Calculated properties

crystal, case, theory, remark, result
Si(001)-2x1:Cl, "neutral S atom on Si's site, 2.36 nm² cell", r²SCAN+rVV10, this method missed its lab check; the dopant has lost some of that site's bonds, E(layer 2) − E(layer 9) -0.31 eV
clean Si(001)-2×1 terminated by a monolayer of Sb, "neutral C atom on Si's site, 2.36 nm² cell", RPBE//r²SCAN+rVV10, r2SCAN+rVV10 missed its lab check; includes a rearrangement of the surface, E(layer 2) − E(layer 9) -0.05 eV
2×1-reconstructed silicon (001) surface passivated with hydrogen, "neutral Bi atom on Si's site, 2.36 nm² cell", r²SCAN+rVV10, this method missed its lab check, segregation energy from the ninth atomic layer to the second atomic layer (negative if favourable) -0.30 eV; segregation energy from the ninth atomic layer to the third atomic layer (between the dimer rows) (negative if favourable) -0.21 eV; segregation energy from the ninth atomic layer to the third atomic layer (under a dimer row) (negative if favourable) 0.09 eV; segregation energy from the ninth atomic layer to the fourth atomic layer (between the dimer rows) (negative if favourable) -0.19 eV; segregation energy from the ninth atomic layer to the fourth atomic layer (under a dimer row) (negative if favourable) 0.21 eV; segregation energy from the ninth atomic layer to the sixth atomic layer (negative if favourable) 0.00 eV
clean Si(001)-2×1 terminated by a monolayer of Sb, "neutral As atom on Si's site, 2.36 nm² cell", RPBE//r²SCAN+rVV10, r2SCAN+rVV10 missed its lab check, "E(layer 2) − E(layer 9) -0.11 eV; segregation energy from the ninth to the third atomic layer (between the dimer rows), negative if favourable 0.09 eV; segregation energy to the 4th atomic layer from the 9th, between the dimer rows (negative = energetically favored) 0.07 eV; ΔE_seg (L9 → L4, sub-dimer-row site), <0 favourable 0.00 eV; segregation energy from the ninth to the sixth atomic layer, negative if favourable -0.01 eV"
"clean Si(001)-2×1, with its top layer of Sb", "neutral Sb atom on Si's site, 2.36 nm² cell", rev-vdW-DF2//r²SCAN+rVV10, r2SCAN+rVV10 missed its lab check, "E(layer 2) − E(layer 9) -0.24 eV; segregation energy from the ninth to the third atomic layer (between the dimer rows), negative if favourable -0.06 eV; segregation energy to the 4th atomic layer from the 9th, between the dimer rows (negative = energetically favored) -0.07 eV; ΔE_seg (L9 → L4, sub-dimer-row site), <0 favourable 0.08 eV; segregation energy from the ninth to the sixth atomic layer, negative if favourable -0.01 eV"